* GaN, scandium replacing gallium, neutral defect, directionally averaged: HSE06 (partly with r2SCAN force constants) + T-matrix and Boltzmann transport (remark: the same calculation in r2SCAN missed its lab check; from a small supercell, whose images affect the defect strongly) lattice thermal conductivity at 300 K for a defect concentration of 1 × 10¹⁷ cm⁻³ 238 W/m-K, phonon thermal conductivity at 300 K and a defect density of 1 × 10¹⁸ cm⁻³ 238 W/m-K, κL at 300 K with 1 × 10¹⁹ defects/cm³ 229 W/m-K, lattice thermal conductivity κL (300 K, 1e20 defects/cm³) 177 W/m-K, phononic thermal conductivity at 300 K with 1 × 10²¹ defects per cubic centimetre 75.1 W/m-K
* cubic C (space group Fd-3m, No. 227), substitutional hydrogen, 1×10²⁰ cm⁻³ defects in the +1 charge state, H displaced from the lattice site on relaxation, without phonon–carrier scattering: HSE06 (partly with r2SCAN force constants) + T-matrix and Boltzmann transport (remark: the same calculation in r2SCAN missed its lab check on dopants that give free carriers; from a small supercell, whose images affect the defect strongly) phonon thermal conductivity at 300 K with the defect's mass mismatch but unchanged force constants 1850 W/m-K, κ_lat at 300 K with the defect modeled as a pure force-constant perturbation 678 W/m-K
* 3C-SiC, gold replacing silicon, charge state 0, 3 unpaired spins: PBEsol (partly with r2SCAN force constants) + T-matrix and Boltzmann transport (remark: the same calculation in r2SCAN missed its lab check; leaves out scattering by the defect's spin or reorientation; from a small supercell, whose images affect the defect strongly) lattice thermal conductivity at 300 K for a defect concentration of 1 × 10¹⁷ cm⁻³ 479 W/m-K, phonon thermal conductivity at 300 K and a defect density of 1 × 10¹⁸ cm⁻³ 458 W/m-K, κL at 300 K with 1 × 10¹⁹ defects/cm³ 363 W/m-K, lattice thermal conductivity κL (300 K, 1e20 defects/cm³) 161 W/m-K
* AlAs, hafnium replacing aluminum, defect charge +1, carrier-phonon scattering not included: r2SCAN + T-matrix and Boltzmann transport (remark: this method missed its lab check on dopants that give free carriers; the defect's scattering is probably a little low) lattice thermal conductivity at 300 K for a defect concentration of 1 × 10¹⁷ cm⁻³ 99.6 W/m-K, phonon thermal conductivity at 300 K and a defect density of 1 × 10¹⁸ cm⁻³ 93.2 W/m-K, κL at 300 K with 1 × 10¹⁹ defects/cm³ 66.4 W/m-K, lattice thermal conductivity κL (300 K, 1e20 defects/cm³) 28.1 W/m-K, phononic thermal conductivity at 300 K with 1 × 10²¹ defects per cubic centimetre 9.11 W/m-K
* InP, arsenic replacing phosphorus, neutral charge state: HSE06 (partly with r2SCAN force constants) + T-matrix and Boltzmann transport (remark: the same calculation in r2SCAN missed its lab check) lattice thermal conductivity at 300 K for a defect concentration of 1 × 10¹⁷ cm⁻³ 71.7 W/m-K, phonon thermal conductivity at 300 K and a defect density of 1 × 10¹⁸ cm⁻³ 71.2 W/m-K, κL at 300 K with 1 × 10¹⁹ defects/cm³ 66.9 W/m-K, lattice thermal conductivity κL (300 K, 1e20 defects/cm³) 48.3 W/m-K, phononic thermal conductivity at 300 K with 1 × 10²¹ defects per cubic centimetre 24.8 W/m-K
* alpha-Al2O3 (space group R-3c, No. 167), bismuth replacing aluminum, defect charge q = 0, n_def = 1 × 10^20 cm^-3, orientation-averaged: r2SCAN + T-matrix and Boltzmann transport (remark: this method missed its lab check; may not be converged in the phonon mesh) phonon thermal conductivity at 300 K with the defect's mass mismatch but unchanged force constants 27.4 W/m-K, κ_lat at 300 K with the defect modeled as a pure force-constant perturbation 31.4 W/m-K
* rutile SnO2, fluorine replacing oxygen, charge state +1, free-carrier scattering neglected, defect concentration 1 × 10²⁰ cm⁻³, directionally averaged: r2SCAN + T-matrix and Boltzmann transport (remark: this method missed its lab check on dopants that give free carriers; the defect's scattering is probably a little low) κ_lat at 300 K with the defect modeled as a pure force-constant perturbation 43.2 W/m-K
* zinc-blende BP (space group F-43m, No. 216), oxygen replacing phosphorus, uncharged, spin moment 1 μB per defect, 1e20 defects per cm³: HSE06 (partly with r2SCAN force constants) + T-matrix and Boltzmann transport (remark: the same calculation in r2SCAN missed its lab check; leaves out scattering by the defect's spin or reorientation; from a small supercell, whose images affect the defect strongly) phonon thermal conductivity at 300 K with the defect's mass mismatch but unchanged force constants 432 W/m-K, κ_lat at 300 K with the defect modeled as a pure force-constant perturbation 239 W/m-K
* Si, silver interstitial defect, defect charge +1, carrier-phonon scattering not included: HSE06 (partly with r2SCAN force constants) + T-matrix and Boltzmann transport (remark: the same calculation in r2SCAN missed its lab check on dopants that give free carriers) lattice thermal conductivity at 300 K for a defect concentration of 1 × 10¹⁷ cm⁻³ 172 W/m-K, phonon thermal conductivity at 300 K and a defect density of 1 × 10¹⁸ cm⁻³ 163 W/m-K, κL at 300 K with 1 × 10¹⁹ defects/cm³ 132 W/m-K, lattice thermal conductivity κL (300 K, 1e20 defects/cm³) 66.5 W/m-K
* MgO, hydrogen interstitial defect, defect charge +1, carrier-phonon scattering not included: HSE06 (partly with r2SCAN force constants) + T-matrix and Boltzmann transport (remark: the same calculation in r2SCAN missed its lab check on dopants that give free carriers; the defect's scattering is probably a little low) lattice thermal conductivity at 300 K for a defect concentration of 1 × 10¹⁷ cm⁻³ 54.8 W/m-K, phonon thermal conductivity at 300 K and a defect density of 1 × 10¹⁸ cm⁻³ 54.7 W/m-K, κL at 300 K with 1 × 10¹⁹ defects/cm³ 53.2 W/m-K, lattice thermal conductivity κL (300 K, 1e20 defects/cm³) 43.7 W/m-K, phononic thermal conductivity at 300 K with 1 × 10²¹ defects per cubic centimetre 22.1 W/m-K
* AlN, arsenic replacing nitrogen, orientation-averaged, defect charge +2, spin moment 2 μB, concentration 1·10²⁰ cm⁻³, neglecting scattering by free electrons and holes: HSE06 (partly with r2SCAN force constants) + T-matrix and Boltzmann transport (remark: the same calculation in r2SCAN missed its lab check on dopants that give free carriers; the defect's scattering is probably a little low; leaves out scattering by the defect's spin or reorientation; rough, as its electronic state depends on the k-points) κ_lat at 300 K with the defect modeled as a pure force-constant perturbation 86.6 W/m-K
* zinc-blende BAs, iron replacing boron, defect charge +1, carrier-phonon scattering not included: r2SCAN + T-matrix and Boltzmann transport (remark: this method missed its lab check on dopants that give free carriers) lattice thermal conductivity at 300 K for a defect concentration of 1 × 10¹⁷ cm⁻³ 1420 W/m-K, phonon thermal conductivity at 300 K and a defect density of 1 × 10¹⁸ cm⁻³ 1200 W/m-K, κL at 300 K with 1 × 10¹⁹ defects/cm³ 572 W/m-K, lattice thermal conductivity κL (300 K, 1e20 defects/cm³) 168 W/m-K, phononic thermal conductivity at 300 K with 1 × 10²¹ defects per cubic centimetre 58.3 W/m-K